Task: estimate the r2SCAN+rVV10 result for a bilayer of GaSe-type GaInS2 (S-Ga-In-S from the bottom) on GaSe-type GaInS2 (S-In-Ga-S from the bottom) with its upper layer shifted 7/12 of the cell's long diagonal from AbbA AccA stacking (sites lettered from the bottom, anions in capitals, AbbA BaaB is at 1/3) (remark: not checked against measurements).
Answer: energy relative to AbbA BaaB stacking 11.04 meV per unit cell and interlayer distance between facing atomic planes 3.185 angstrom